r²SCAN gives an unsupported (001) film with a thickness of 2.98 nm, made of orthorhombic TiSi₂ [#70] (thickness of 14 atomic layers, top surface covered by an ordered layer of adsorbed hydrogen at 5.1 atoms nm⁻², lattice parameters ordered a < b < c) a height of H above the film's highest atom of 1.15 Å, a shortest distance from adsorbed H to Si of 1.65 Å and a shortest distance from adsorbed H to Ti of 1.99 Å.